When Ir on Mg's site in MgAl2O4 spinel (space group Fd-3m) is calculated with r²SCAN, the Bader charge on Ir for defect charge state q = +3 is 1.89 e, the Bader charge on Ir for defect charge state q = +2 is 1.64 e, the Bader charge on Ir for defect charge state q = +1 is 1.35 e, the Bader charge on Ir for defect charge state q = 0 is 0.99 e, the Bader charge on Ir for defect charge state q = -2 is -0.28 e and the Bader charge on Ir for defect charge state q = -3 is -0.89 e. When antimony-site iridium in tellurantimony (Sb2Te3) is calculated with r2SCAN+rVV10, the Bader charge on Ir for defect charge state q = 0 is -0.23 e.